Computed values

[HSE06 hybrid DFT] hexagonal RuMg2LiH7 (space group P6_3/mmc, #194): calculated Eg^dir = 4.55 eV, calculated band-gap energy (incl. SOC) = 4.53 eV
[r2SCAN meta-GGA] rhombohedral Sn6Co4Te3S3 (space group R3, #146): magnetic moment per atom = 0.00 μ_B/atom
[r2SCAN meta-GGA] hexagonal Nb2B2C (space group P-6m2, #187): magnetic moment per atom = 0.00 μ_B/atom
[r2SCAN meta-GGA] trigonal Si2As2O7 (space group P3, #143): V/N = 15.9 Å³/atom